Computed values

niobium oxytrifluoride [Imm2, orthorhombic]; r2SCAN+rVV10; ρ$_{calc}$: 4.30 g cm⁻³; decomposition energy ΔE$_{d}$ (compound minus competing phases): 66 meV/atom; cohesive energy per atom: 5.67 eV/atom
Li$_{2}$BaCaH$_{6}$ [P4/mmm, tetragonal]; r2SCAN+rVV10; cell volume per atom: 11.0 Å3/atom
CuAgZn2 [Fm-3m]; r2SCAN; net magnetization: 0.00 μB/atom
CaAgP [Pnma, orthorhombic], gap: HSE06, wavelength: 589, thickness: 500; r2SCAN with independent particles and HSE06's gap, where absorption reaches 1 per μm; optical absorption edge taken at α = 1 μm⁻¹: 1.41 eV
NbFeSi [Pnma, orthorhombic]; r2SCAN; cell volume per atom: 13.9 Å3/atom
KTlMg$_{2}$F$_{6}$ [Fm$\bar{3}$m, cubic]; HSE06; cell volume per atom: 13.4 Å3/atom
Ba$_{2}$MnNbO$_{6}$ [C2/c, monoclinic]; r2SCAN+U; computed E$_{g}$: 1.22 eV
Y$_{2}$GeCl$_{2}$ [P$\bar{3}$m1, trigonal]; HSEsol; net magnetization: 0.00 μB/atom
Mg2Ga2O5 [C2/m]; r2SCAN; modulus of rigidity (G): 98 GPa; Young's modulus: 246 GPa
RbNaCoO(PO$_{4}$) [P2$_{1}$/m, monoclinic]; r2SCAN; formation energy per atom: -2.06 eV/atom
Cs2TaVBr6 [P-3m1]; r2SCAN+U+rVV10; formation energy per atom: -1.36 eV/atom
Sc$_{3}$SeI$_{7}$ [P3m1, trigonal]; HSE06; computed lowest direct bandgap: 2.65 eV
Mg$_{4}$SiP$_{4}$ [P$\bar{4}$3m, cubic]; r2SCAN; ρ$_{calc}$: 2.19 g cm⁻³; decomposition energy ΔE$_{d}$ (compound minus competing phases): 338 meV/atom; cohesive energy per atom: 3.14 eV/atom
ScMnCo$_{2}$ [Fm$\bar{3}$m, cubic]; PBE; energy difference ΔE = E(AFM) − E(FM) with both states in the same structure: 85.9 meV per magnetic atom; change in ferromagnetic stabilization energy per 1% increase in volume: -1.37 meV per magnetic atom; excess volume ΔV/V of the FM configuration over the antiparallel configuration: -0.85 %; moment magnitude with parallel spin alignment relative to that with antiparallel alignment: 1.08
AgCrF$_{5}$ [C2/c, monoclinic]; r2SCAN; net magnetization: 0.57 μB/atom
ScIr3B [Pm-3m]; PBE; ρ$_{calc}$: 14.78 g cm⁻³; decomposition energy ΔE$_{d}$ (compound minus competing phases): -24 meV/atom; cohesive energy per atom: 7.12 eV/atom; DOS(E$_{F}$): 0.45 per eV per atom
monoclinic palladium diselenide; r2SCAN+rVV10; ρ$_{calc}$: 7.16 g cm⁻³; decomposition energy ΔE$_{d}$ (compound minus competing phases): -47 meV/atom; cohesive energy per atom: 3.61 eV/atom; vs experiment: PdSe2 (distorted pyrite-type orthorhombic, Pbca): density 6.77 g/cm³
Sr$_{2}$PbCdCl$_{8}$ [R$\bar{3}$m, rhombohedral]; vdW-DF3-opt2; ρ$_{calc}$: 3.76 g cm⁻³
KZnSb2 [P4/nmm]; r2SCAN+rVV10; net magnetization: 0.00 μB/atom
PbBi$_{2}$CuO$_{5}$ [P$\bar{4}$, tetragonal]; r2SCAN+rVV10; formation energy per atom: -0.93 eV/atom
magnesium pyrosulfate [Cmcm, orthorhombic]; r2SCAN; ρ$_{calc}$: 2.48 g cm⁻³; decomposition energy ΔE$_{d}$ (compound minus competing phases): 10 meV/atom; cohesive energy per atom: 4.53 eV/atom
LiC$_{3}$I [P3, trigonal]; HSE06; computed lowest direct bandgap: 0.06 eV
SmInSn$_{2}$ [P4/mmm, tetragonal]; the free ion's multiplets; free-ion μ$_{eff}$ of the f ion at 300 K: 1.6 μ_B
TlZn$_{2}$InF$_{6}$ [Fm$\bar{3}$m, cubic]; PBE0; computed lowest direct bandgap: 4.58 eV; ρ$_{calc}$: 6.55 g cm⁻³; decomposition energy ΔE$_{d}$ (compound minus competing phases): 52 meV/atom